Computed values

amorphous Hf2Si2O5N2, reaction Hf-N + H2 → Hf-H + H-N of one molecule with one Hf-N bond, at one 2.05 Å bond picked for a low product, with the attacked Hf bonded to 3 N and 3 O, and the leaving N to 1 Si and 2 Hf at angles of 116° and 130° to the bond by PBE0-D3(BJ) on r2SCAN+rVV10 geometries (remark: a learned potential made the glass) → computed band gap at Γ of the host cell before the molecule is added 4.96 eV, computed E$_{g}$ (supercell, Γ, pre-reaction complex) 4.91 eV
HfAl$_{2}$O$_{5}$ with an amorphous structure, reaction Al-O + HCl → Al-Cl + H-O of one molecule with one Al-O bond, scission of a representative 1.85 Å bond, with 4 O around the attacked aluminum and 3 Al around the leaving oxygen, whose other bonds lie 119° and 121° from it by PBE0-D3(BJ) on r2SCAN+rVV10 geometries (remark: a learned potential made the glass) → computed band gap at Γ of the host cell before the molecule is added 6.43 eV
LaAlO$_{3}$ with an amorphous structure, reaction La-O + HBr → La-Br + H-O of one molecule with one La-O bond, single 2.79 Å bond chosen for low E$_{TS}$, 6 O around the attacked La and 4 La around the leaving O, whose other bonds make 87°, 127° and 130° with this one by PBE0-D3(BJ) on r2SCAN+rVV10 geometries (remark: a learned potential made the glass; the molecule falls apart with no barrier; the attacked bond doesn't fully break) → computed product-state energy gap of the cell at the Gamma point 6.02 eV